DFT results

With r2SCAN meta-GGA, we obtain for neutral Vac_{Pd} (site 3 of 4) in Cr2NbPd9 (space group P4/mmm) (48 atoms/cell) an average DOS within approximately ±0.4 eV of the Fermi level of 0.791 states/eV per atom, a spin polarization near EF of 46.39 %, a total magnetic moment per cell of 26.87 Bohr magnetons and a highest spin magnetic moment among all atomic sites of 3.537 Bohr magnetons.
With optPBE-vdW, we obtain for L12 InNi3 an average DOS within approximately ±0.4 eV of the Fermi level of 1.133 states/eV per atom, a spin polarization near EF of -25.11 % and a highest spin magnetic moment among all atomic sites of 0.231 Bohr magnetons.
Calculations on Ni2PuSi2 (space group I4/mmm) with DFT (PBEsol) yield an average DOS within approximately ±0.4 eV of the Fermi level of 1.716 states/eV per atom and a highest spin magnetic moment among all atomic sites of 4.693 Bohr magnetons.
With DFT-LDA, we obtain for AlAu(100) surface (space group P4/nmm) (10.6 Å thick film) an average DOS within approximately ±0.2 eV of the Fermi level of 0.318 states/eV per atom.